Computed values

DFT (LDA) predicts that HfSnS3Te (space group P3m1) has a DOS within ~0.2 eV of EF of 0.269 states/eV per atom. vdW-DF2 gives NbNi2Ge2 (space group I4/mmm, #139) a V/N of 15.4 Å^3/atom. AM05 predicts that MnNaRb2H6 (space group P-3m1, #164) has a net magnetization of 0.20 μB per atom. DFT-HSE06 predicts that Li3Ag5 (space group P4/mmm, #123) has a calculated band gap Eg of 0.00 eV.